compound & space group & system & theory & remark & result \\
\hline
intermetallic VCu & P4/nmm, no. 129 & at a pressure of 16 GPa & PBEsol & - & volume 11.4 Å³ per atom \\
Ag$_{2}$HgGeS$_{4}$ & I$\bar{4}$2m, no. 121 & - & r2SCAN & - & mean electron effective mass 0.11 electron masses \\
ScHfP$_{2}$ (scandium hafnium phosphide) & I4$_{1}$/amd, no. 141 & - & PBEsol & without LO-TO splitting & highest zone-center phonon frequency 364 cm⁻¹ \\
ScTlSnBr6 & P312 & -1.5% uniaxial strain along [1-100] & SevenNet-l3i5 (machine-learned potential) & - & volume 38.7 Å³ per atom \\